Simulation summary

optB88-vdW//rev-vdW-DF2 predicts that the decomposition of adsorbed IrO(acac) to adsorbed Ir(acac) and an adsorbed O atom on Ir(100) (acac: acetylacetonate) (remark: the same calculation in rev-vdW-DF2 missed its lab check) has an ETS − EIS, with the adsorbed reactant as initial state of 0.68 eV.

optB88-vdW//rev-vdW-DF2 gives the reaction AlCl3* → AlCl2* + Cl* on Al/Ru-terminated RuAl(110) (remark: the same calculation in rev-vdW-DF2 missed its lab check; it probably has a faster way to split) an ETS − EIS, with the adsorbed reactant as initial state of 0.12 eV and a transition-state energy referenced to the vapour-phase reactant of -2.15 eV.

r2SCAN+rVV10//rev-vdW-DF2 gives the reaction (CH3)2NNH2* → CH3N(CH2)NH2* + H* on Ru(0001) precovered with 9.8 CO per nm² (1.02 nm² cell) (remark: the same calculation in rev-vdW-DF2 missed its lab check on clean surfaces' barriers; the layer rearranges into a higher form than its reference, and a lower one may exist) an ETS − EIS, with the adsorbed reactant as initial state of 0.69 eV and a TS energy shift, covered minus clean surface, gas-referenced of 0.44 eV.

rev-vdW-DF2 predicts that MoOCl3* dissociation to MoCl3* + O* on Cl/Mo(110) with 8.0 Cl atoms/nm² (1.12 nm² cell) (remark: this method missed its lab check on clean surfaces' barriers; the layer rearranges into a higher form than its reference, and a lower one may exist) has an ETS − EIS, with the adsorbed reactant as initial state of 0.85 eV, a transition-state energy referenced to the vapour-phase reactant of -0.15 eV and a TS energy shift, covered minus clean surface, gas-referenced of 4.64 eV.

r2SCAN+rVV10//rev-vdW-DF2 gives the reaction CH3CCH2* → CH3CCH* + H* on Al-terminated NiAl(100) (remark: the same calculation in rev-vdW-DF2 missed its lab check) an ETS − EIS, with the adsorbed reactant as initial state of 0.56 eV.

r2SCAN+rVV10//rev-vdW-DF2 predicts that the splitting of surface-bound SiClF into surface-bound SiF and one chlorine adatom on the molybdenum/silicon-terminated (110) face of tetragonal MoSi2 (remark: the same calculation in rev-vdW-DF2 missed its lab check) has an ETS − EIS, with the adsorbed reactant as initial state of 0.20 eV.

r2SCAN+rVV10//rev-vdW-DF2 gives the reaction C2H2* → 2 CH* on Si/Ti-terminated C54-TiSi2(131) (axes a < b < c) (remark: the same calculation in rev-vdW-DF2 missed its lab check) an ETS − EIS, with the adsorbed reactant as initial state of 1.14 eV and a transition-state energy referenced to the vapour-phase reactant of -1.97 eV.

RPBE//rev-vdW-DF2 predicts that the reaction Hf(CH3O)(MeCp)2(CH3)* → Hf(cyclo[C(CH2)CHCHCHCH])(CH3O)(MeCp)(CH3)* + H* on Si-terminated HfSi(210) (axes b < c < a) (remark: the reactant is unbound in this method, so this means little) has an ETS − EIS, with the adsorbed reactant as initial state of 1.30 eV.

rev-vdW-DF2 gives the surface reaction Rh(CH2CHCH2)(CH2CHCH)_ads → Rh(CH2CHCH2)_ads + CH2CHCH_ads over Rh(100) (remark: this method missed its lab check) an ETS − EIS, with the adsorbed reactant as initial state of 0.22 eV.

rev-vdW-DF2 predicts that the reaction Cu(P(CH3)3)(acac)* → Cu(CH3C(O)CHC(CH2)O)(P(CH3)3)* + H* on Al/Cu-terminated θ-CuAl2(101) (acac: acetylacetonate) (remark: this method missed its lab check; only an estimate, as no saddle converged) has an ETS − EIS, with the adsorbed reactant as initial state of 0.81 eV and a transition-state energy referenced to the vapour-phase reactant of -1.88 eV.

rev-vdW-DF2 predicts that *Co(CH2CHCH2) → *Co + *CH2CHCH2 on CoSi2(110), Co/Si-terminated (remark: this method missed its lab check) has an ETS − EIS, with the adsorbed reactant as initial state of 0.47 eV.

rev-vdW-DF2 gives the step in which adsorbed cyclo[C(CH3)(SiI3)CHCHCHCH] gives up I to the Si-terminated ZrSi2(021) surface (axes c < a < b), leaving cyclo[C(CH3)(SiI2)CHCHCHCH]* (remark: this method missed its lab check) an ETS − EIS, with the adsorbed reactant as initial state of 0.21 eV and a transition-state energy referenced to the vapour-phase reactant of -1.06 eV.

optB88-vdW//rev-vdW-DF2 predicts that the reaction Hf(CH3)2(Cp)* → Hf(CH3)(Cp)* + CH3* on Hf/N-terminated HfN(100) (remark: the same calculation in rev-vdW-DF2 missed its lab check; the saddle has no imaginary mode on a rigid slab) has an ETS − EIS, with the adsorbed reactant as initial state of 0.66 eV.

RPBE//rev-vdW-DF2 predicts that TiCl4(a) → TiCl3(a) + Cl(a) on Al-terminated Al3Ti(110) predosed to a coverage of 17.1 H atoms/nm² (1.4 nm² cell) (remark: an adsorbed state may be short-lived; the search may have missed a lower arrangement of the layer) has an ETS − EIS, with the adsorbed reactant as initial state of 0.22 eV.

rev-vdW-DF2 gives the elementary step SiH2I2* → SiH2I* + I* over Ni/Si-terminated NiSi(111) with 7.8 Ni adatoms per nm² (1.16 nm² cell) (remark: this method missed its lab check on clean surfaces' barriers; the surface itself rearranges; an adsorbate has partly split; an adsorbed state may be short-lived; it may split as it lands; the path may rise further; only an estimate, as no saddle converged; further bonds break past the saddle) an ETS − EIS, with the adsorbed reactant as initial state of 0.02 eV.

optB88-vdW//rev-vdW-DF2 predicts that Me-amd loss from adsorbed Al(Me-amd)(CH3) on Al-terminated Ni2Al3(10-11), giving adsorbed Al(CH3) and adsorbed Me-amd (Me-amd: N,N'-dimethylacetamidinate) (remark: the same calculation in rev-vdW-DF2 missed its lab check) has an ETS − EIS, with the adsorbed reactant as initial state of 0.84 eV.

r2SCAN+rVV10//rev-vdW-DF2 predicts that the reaction Al(CH3)3Cl* → Al(CH3)2Cl* + CH3* on Al/Cu-terminated η2-CuAl(001) (axes b < c < a) (remark: the same calculation in rev-vdW-DF2 missed its lab check; further bonds break past the saddle) has an ETS − EIS, with the adsorbed reactant as initial state of 0.09 eV.

r2SCAN+rVV10//rev-vdW-DF2 gives the reaction Pt(CH3)2(Cp)* → Pt(CH3)2* + (Cp)* on Pt(111) (remark: the same calculation in rev-vdW-DF2 missed its lab check; an adsorbate's ring lies on the surface, and has nearly left its metal) an ETS − EIS, with the adsorbed reactant as initial state of 0.49 eV.

rev-vdW-DF2 gives the reaction TaF5* → TaF4* + F* on Si-terminated TaSi2(10-12) precovered with 17.7 Ta per nm² (1.53 nm² cell) (remark: this method missed its lab check on clean surfaces' barriers; an adsorbed state may be short-lived; the layer has a lower arrangement that the search missed; the surface itself rearranges; a lower path, on which other bonds change too, may exist) an ETS − EIS, with the adsorbed reactant as initial state of 0.54 eV.

RPBE//rev-vdW-DF2 gives the dissociation of adsorbed CO2 to adsorbed CO and O on Sc/Si-terminated ScSi(010) (unit cell with c < a < b) (remark: the saddle has no imaginary mode on a rigid slab) an ETS − EIS, with the adsorbed reactant as initial state of 0.83 eV and a transition-state energy referenced to the vapour-phase reactant of -0.56 eV.

r2SCAN+rVV10//rev-vdW-DF2 gives the reaction Sc(N(CH3)2)3* → Sc(CH3NCH2)(N(CH3)2)2* + H* on Al/Sc-terminated Al3Sc(111) precovered with 10.3 H per nm² (2.03 nm² cell) (remark: the same calculation in rev-vdW-DF2 missed its lab check on clean surfaces' barriers; the surface itself rearranges) an ETS − EIS, with the adsorbed reactant as initial state of 1.16 eV.